Computed values

gas-phase dissociative ionization e⁻ + In(dmae) → In + dmae⁺ (rearranged) + 2 e⁻, dmae: 2-dimethylaminoethoxo
functional: B2GP-PLYP-D3(BJ)//ωB97X-D3(BJ)
remark: not checked against measurements
0 K thermochemical threshold energy: 8.74 eV

gas-phase ion-pair formation e⁻ + PdCp(OH) → Pd(OH)⁻ + Cp⁺ + e⁻
functional: r2SCAN-D4//ωB97X-D3(BJ)
remark: not checked against measurements; a ground state's spin is unsure
0 K thermochemical threshold energy: 9.34 eV

dipolar dissociation (DD) channel e⁻ + TiClBr → Cl⁻ + [TiBr]⁺ + e⁻ (gas phase)
functional: PBE0-D3(BJ)//ωB97X-D3(BJ)
remark: not checked against measurements
0 K thermochemical threshold energy: 8.44 eV

gas-phase dissociative ionization e⁻ + NHtBu → NtBu + H⁺ + 2 e⁻, parent molecule: tert-butylaminyl radical
functional: ωB97M-V//ωB97X-D3(BJ)
remark: not checked against measurements
0 K thermochemical threshold energy: 17.09 eV

gas-phase dissociative electron attachment e⁻ + MoCl3(NEtMe) → MoCl3 + NEtMe⁻
functional: B2GP-PLYP-D3(BJ)//ωB97X-D3(BJ)
remark: not checked against measurements
0 K thermochemical threshold energy: 2.56 eV

ion-pair dissociation of gaseous Ir(PH3) into Ir⁻ and PH3⁺ by electron impact
functional: PBE0-D3(BJ)//ωB97X-D3(BJ)
remark: not checked against measurements
0 K thermochemical threshold energy: 10.41 eV

gas-phase dissociative ionization e⁻ + MoCp(allyl)(CO) → Mo(allyl)(CO) + Cp⁺ + 2 e⁻
functional: B2GP-PLYP-D3(BJ)//ωB97X-D3(BJ)
remark: not checked against measurements; a ground state's spin is unsure; spin-contaminated
0 K thermochemical threshold energy: 13.01 eV

gas-phase dissociative ionization e⁻ + Sb(OMe)2 → Sb(OMe)⁺ + OCH3 + 2 e⁻
functional: CCSD(T)//ωB97X-D3(BJ)
remark: not checked against measurements
0 K thermochemical threshold energy: 10.61 eV